{"formula": "α-cristobalite SiO₂(101) surface with 4.9 single silanol groups/nm²", "case": "reaction O-Ta(NMe2)4* → O-TaH(NMe2)3* + MeN=CH2 (β-hydride elimination; following O-H* + Ta(NMe2)5 → O-Ta(NMe2)4* + HNMe2; the grafted Ta is bonded to one O of the surface), in-plane supercell area of 1.63 nm²", "xc": "r2SCAN+rVV10", "energy of the slab's highest occupied state with respect to vacuum prior to reaction [eV]": -5.08, "vacuum-referenced LUMO level of the slab prior to the reaction [eV]": -1.26, "E_HOMO (slab, vs. vacuum, after reaction, any gas product removed) [eV]": -5.23, "lowest unoccupied orbital energy of the slab on the vacuum scale after the step, once any gaseous product has left [eV]": -1.33}